Computed values

Within PBEsol, substitutional As on the Se site (AsSe) in rhombohedral Ge1 Sb2 Se2 Te2 in R-3m, No. 166 (substituted fraction x = 1/8) is found to have an energy of substitution of 0.64 eV.

orthorhombic Ag1 Ca1 in Cmcm, No. 63 was studied in PW91, where its electronic density of states near the Fermi level (within about 0.2 eV) equals 0.581 states/eV per atom and its average band velocity magnitude at E_F equals 5.326 10⁵ m/s.

Within PBEsol, a (11-20)-oriented surface of rhombohedral scandium orthoaluminate in R3c, No. 161 (5.1 Å thick layer) is found to have a calculated lowest direct bandgap of 3.678 eV.

tetragonal As1 Nb1 Si1 in P4/nmm, No. 129 was studied in PBE, where its electronic density of states near the Fermi level (within about 0.4 eV) equals 0.230 states/eV per atom.